Relaxed structures from a DFT study of these cases:
- N on O's site with added H near the interface of amorphous Al2O3 on amorphous InGaZnO4
- N on O's site near the interface of amorphous Al2O3 on amorphous InGaZnO4

They can include metastable forms and reference structures, such as a clean host or a free molecule. Learned potentials proposed many of the starting structures, and made any amorphous part.

A periodic cell (Al52Ga20In20O158Zn20), relaxed in r2SCAN:
270
Lattice="11 0 0 0 11 0 0 0 25.6374" pbc="T T T"
O 7.393 9.422 0.079
In 2.735 4.163 0.291
Zn 3.506 0.922 0.607
Ga 8.922 3.122 0.567
O 6.049 7.017 0.589
Zn 6.894 0.181 0.75
In 3.901 7.583 0.848
Ga 6.576 5.247 0.941
O 5.756 3.337 1.134
O 1.644 8.068 1.066
In 8.988 8.817 1.143
O 8.438 4.8 1.226
In 0.368 6.391 1.344
O 0.425 0.753 1.487
O 3.567 5.569 1.502
Zn 1.386 9.965 1.631
O 2.702 2.498 1.695
O 3.242 10.399 1.726
Zn 0.517 2.806 1.786
O 9.456 2.265 2.128
O 0.485 4.621 2.381
O 8.613 10.521 2.37
O 5.88 0.452 2.458
Ga 5.927 2.3 2.575
O 9.549 7.386 2.565
Ga 10.126 0.508 2.813
O 6.393 5.605 2.916
O 4.32 7.888 2.918
Zn 4.508 4.917 3.096
Zn 8.466 5.684 3.077
O 0.226 9.828 3.348
Ga 2.9 2.191 3.513
In 4.213 10.02 3.494
O 0.997 6.889 3.567
O 4.614 2.931 3.781
O 7.194 2.327 3.891
Zn 9.003 2.942 3.851
Ga 10.642 8.12 3.929
Ga 1.193 5.021 4.045
Zn 2.847 7.279 4.037
In 7.269 10.971 4.166
O 1.529 3.118 4.258
In 5.97 7.301 4.29
O 3.11 5.336 4.449
O 2.921 0.612 4.464
O 10.166 1.374 4.499
O 9.445 4.663 4.456
O 5.92 9.419 4.506
Zn 1.413 10.269 4.865
O 2.865 8.967 4.999
O 7.867 6.992 5.095
Ga 5.842 2.702 5.418
O 8.637 10.111 5.493
Zn 0.237 2.927 5.671
O 6.281 4.452 5.68
O 10.6 8.205 5.726
O 6.53 1.037 5.892
O 0.913 5.041 5.967
In 8.282 5.13 6.093
O 4.927 6.929 6.106
In 9.758 0.549 6.436
In 2.907 4.287 6.353
Zn 2.947 1.058 6.527
O 4.262 2.574 6.518
In 8.626 8.314 6.609
O 0.765 10.799 6.641
Zn 0.299 6.679 6.75
In 3.818 8.475 6.831
O 9.84 2.646 7.023
O 1.683 2.577 7.055
O 4.136 10.594 7.239
Zn 5.664 5.512 7.337
O 9.45 6.439 7.457
O 1.744 7.84 7.571
In 6.391 10.96 7.634
O 7.046 8.956 7.839
Ga 0.818 9.445 7.88
O 7.521 4.502 7.961
O 8.473 0.497 8.138
O 4.019 4.63 8.107
In 8.164 2.615 8.535
Ga 4.451 2.785 8.499
O 6.122 1.947 8.614
O 10.136 9.158 8.647
In 0.37 2.994 8.659
O 4.172 8.515 8.956
Zn 8.674 5.57 9.093
Ga 3.876 10.437 9.131
O 5.929 6.274 9.2
O 3.398 1.346 9.304
O 1.972 9.899 9.314
Zn 2.325 7.786 9.543
O 10.952 1.191 9.627
O 9.636 3.856 9.619
In 6.245 8.287 9.643
O 5.671 10.519 9.833
O 1.76 3.778 9.968
In 9.365 10.963 10.006
Ga 10.041 7.946 10.103
Zn 1.645 0.571 10.174
Ga 4.725 5.341 10.207
O 0.584 7.009 10.328
O 8.394 7.096 10.261
O 4.677 3.48 10.353
Zn 6.134 1.415 10.565
O 8.117 1.604 10.592
O 3.24 6.475 10.68
Ga 3.033 2.879 11.092
O 9.866 9.389 11.326
In 1.395 5.339 11.366
In 9.393 2.994 11.597
O 2.212 1.372 11.791
O 5.449 5.96 11.949
Zn 7.531 6.229 11.914
O 5.878 8.545 11.9
O 3.347 9.338 11.884
Ga 4.237 7.535 11.963
O 5.206 1.319 12.259
O 10.897 4.256 12.338
O 8.055 4.438 12.335
Zn 4.979 10.396 12.32
O 2.867 4.185 12.393
O 10.16 1.283 12.727
Ga 0.983 1.197 13.119
Ga 9.823 8.764 13.066
O 8.275 7.681 13.159
Zn 4.301 4.954 13.299
Ga 2.244 9 13.342
O 3.26 7.269 13.499
O 0.537 7.995 13.492
Ga 6.691 8.448 13.701
Ga 5.868 2.099 13.761
O 7.707 2.189 13.917
O 1.354 10.596 13.932
Al 7.862 4.018 14.032
O 6.274 10.211 14.003
O 5.818 3.94 14.109
Al 0.132 3.992 14.056
O 0.998 2.503 14.371
O 1.228 5.298 14.432
O 9.489 9.858 14.484
In 9.263 0.994 14.717
O 9.528 3.822 14.825
Al 0.718 6.893 14.914
O 7.493 5.484 15.02
O 5.691 7.603 15.086
O 3.078 9.185 15.091
O 4.076 5.621 15.287
Al 3.754 7.479 15.301
O 5.279 1.398 15.403
Al 5.787 5.265 15.592
Al 6.206 10.892 15.631
O 10.156 7.112 15.689
Al 1.835 10.299 15.68
O 2.99 3.254 15.873
Al 2.393 4.945 15.918
Al 9.72 8.897 15.964
O 2.064 6.931 16.061
O 7.855 0.17 16.227
Al 1.308 2.359 16.17
Al 8.536 6.388 16.168
O 8.1 8.187 16.268
O 2.158 0.84 16.359
O 10.427 1.705 16.365
O 0.341 9.557 16.43
Al 4.475 2.596 16.503
O 0.573 4.027 16.547
Al 9.786 3.404 16.71
O 5.513 9.737 16.746
O 5.671 3.926 16.819
Al 6.387 8.097 16.819
O 8.03 2.659 17.225
O 8.881 4.962 17.221
O 6.695 6.284 17.268
O 4.135 7.634 17.254
Al 7.23 4.165 17.627
O 2.556 5.088 17.73
Al 7.969 1.012 17.785
Al 4.189 9.294 17.796
O 2.641 9.992 17.751
O 4.19 1.712 17.991
Al 2.622 6.822 17.962
Al 2.533 0.852 18.247
O 1.449 2.347 18.19
Al 0.857 9.466 18.159
Al 1.125 4.188 18.405
O 10.161 3.287 18.623
O 1.287 7.82 18.558
O 6.804 8.465 18.613
O 6.51 0.484 18.668
O 10.139 8.994 18.749
O 0.082 5.592 18.821
O 9.273 0.632 18.937
Al 10.843 1.666 18.947
O 0.84 0.058 18.989
Al 7.193 6.738 19.027
Al 9.45 4.901 19.186
O 8.905 6.672 19.201
Al 10.627 7.274 19.218
O 7.345 4.625 19.325
Al 5.017 1.356 19.54
O 4.676 9.26 19.572
Al 6.458 9.965 19.638
O 3.385 6.646 19.667
Al 9.427 10.118 19.903
O 3.332 0.615 20.003
O 1.855 4.134 20.201
O 5.968 6.475 20.291
O 5.776 2.719 20.446
Al 4.64 7.607 20.377
O 0.452 1.771 20.667
Al 6.062 4.596 20.687
O 7.878 9.75 20.722
Al 2.89 5.408 20.801
Al 1.009 0.031 20.871
O 5.643 0.164 20.934
O 2.052 9.502 20.903
O 9.768 4.69 20.978
O 10.854 7.301 20.975
Al 3.803 10.191 21.13
O 10.426 10.306 21.306
Al 1.384 2.982 21.455
O 4.355 4.683 21.549
Al 1.32 8.048 21.656
Al 6.519 1.6 21.793
Al 0.098 5.658 21.829
O 4.116 8.413 21.846
O 8.204 2.224 21.863
O 1.886 6.338 21.893
Al 8.673 3.908 22.079
O 7.158 4.843 22.101
O 2.853 2.404 22.31
Al 7.797 9.811 22.526
O 1.239 0.222 22.651
O 0.702 4.026 22.665
Al 4.213 3.409 22.804
O 3.966 10.861 22.927
O 7.241 0.418 23.145
O 5.697 2.503 23.086
O 0.637 8.532 23.21
O 6.366 9.135 23.201
Al 10.764 10.2 23.189
Al 2.627 0.95 23.323
O 9.211 9.145 23.31
O 10.267 5.945 23.389
Al 4.17 7.957 23.548
Al 6.757 5.708 23.598
Al 8.584 1.703 23.654
O 9.212 3.526 23.727
O 5.365 6.727 23.663
Al 9.553 7.471 23.882
O 10.014 0.714 24.011
Al 5.429 10.549 23.965
Al 10.838 4.284 24.203
O 7.867 6.989 24.168
O 2.756 7.629 24.508
O 4.086 3.548 24.556
O 6.614 4.484 24.813
Al 6.483 8.082 24.792
O 2.098 1.378 24.923
Al 1.192 8.421 24.925
O 4.816 9.051 24.935
Al 5.848 2.804 24.958
O 0.615 10.119 25.131
O 5.286 0.89 25.237
Al 0.351 0.953 25.278
O 7.71 1.978 25.303
O 0.986 5.13 25.333
O 10.758 2.825 25.513
O 10.346 7.73 25.497
